crystal, symmetry, theory, bulk modulus B0 [GPa]
Cd2ZnTe3, I-4m2, PET-MAD-S 1.6 (machine-learned potential), 41
BaZrO2Se, P4/mmm, PBEsol, 108